Compound & Symmetry & Case & Functional & Remark & Result \\
\hline
Ca2V2O7 & P-1 & +3% uniaxial strain along [010] & PBEsol & without LO-TO splitting & highest phonon wavenumber at q = 0 (without LO–TO splitting) 909 cm⁻¹ \\
WTiMo₂S₈ & P6̄m2, hexagonal & - & r2SCAN+D3(BJ) & - & DOS within ~0.4 eV of E_F 0.140 states/eV per atom \\
Si₂GeSn & P3m1, trigonal & at a pressure of 1.5 GPa & PBEsol & - & DOS within ~0.2 eV of E_F 0.157 states/eV per atom; mean carrier speed at the Fermi energy 3.969 10⁵ m/s \\
Rb₂SeI₄ & I4/mmm, tetragonal & - & PBEsol & - & lowest ω_opt(Γ) (< 0 if imaginary) 20.84 cm⁻¹; ⟨ε_∞⟩ 4.280; orientationally averaged refractive index in the long-wavelength limit 2.069 \\
HfPt₃ & Pm3̄m, cubic & using the TiPt₃ cell parameters & MS-PBEl & - & calculated band gap 0.00 eV \\
SnBeSeTe & P6₃mc, hexagonal & - & r2SCAN+rVV10 & - & volume 26.7 Å³ per atom \\
Co₄AlIn₂Ge & Pmmm, orthorhombic & - & r²SCAN & - & DOS within ~0.4 eV of E_F 0.504 states/eV per atom; spin polarization P close to the Fermi level -13.14 %; highest Γ-point phonon frequency of the simulation cell 292.1 cm⁻¹; maximum local spin moment 0.924 Bohr magnetons; Co₄Al₃Ge–Co₄In₃Ge mixing energy (Pmmm endmembers as reference) 83.60 meV/atom \\
Pb₂NH & P3̄m1, trigonal & - & vdW-DF2 & - & θ_D from elastic constants 126.8 K \\